Simulation summary

r2SCAN run on In7AlP6As2 in R3m, neutral P vacancy (site 6 of 6), 48-atom cell, from the pure elements (remark: doubtful) finished: E_f = 2.8 eV
r2SCAN+SOC run on Mo12IrNiAl2 in Pmm2, neutral N interstitial, 32-atom cell, from the pure elements (remark: doubtful: it includes the strain energy of another functional's geometry) finished: E_f = 0.7 eV
PBEsol run on triclinic Al₅InAs₆ in P1, No. 1, neutral O interstitial (Oᵢ), supercell size: 36 atoms, reference: pure elements finished: E_f = -1.7 eV
r2SCAN+D3(BJ)-ATM run on orthorhombic Pd₅Mo in Cmmm, No. 65, neutral antisite Pd on the Mo sublattice (PdMo), Mo-rich limit, 36-atom supercell finished: E_f = -0.2 eV
MACE-MPA-0 (machine-learned potential) run on triclinic CrRbCl₃ in P-1, No. 2, neutral Cr vacancy (VCr) (4-fold site), supercell size: 30 atoms, reference: pure elements (remark: not the ground state) finished: E_f = -0.5 eV
PBEsol run on hexagonal CuBaAs in P6₃/mmc, No. 194, neutral native Cu interstitial (Cuᵢ), supercell size: 24 atoms, reference: pure elements finished: E_f = 1.9 eV
HSE06 run on monoclinic In₅Zn₂Zr₄ in P2/m, No. 10, neutral native Zn interstitial (Znᵢ), supercell size: 33 atoms, reference: pure elements (remark: doubtful: it includes the strain energy of another functional's geometry) finished: E_f = 0.9 eV
PBEsol run on tetragonal BiIn₂Ag₉ in P4/mmm, No. 123, neutral native In interstitial (Inᵢ), supercell size: 24 atoms, reference: pure elements (remark: doubtful: the cell, or its vacuum, may be too small for this result) finished: E_f = 2.0 eV